Computed values

formula  space group  method  real permittivity ε′ at 633 nm  imaginary part of the dielectric function at 633 nm
ordered ScMg0.5Zn0.5Rh2  R-3m  DFT-r2SCAN  -5.1  14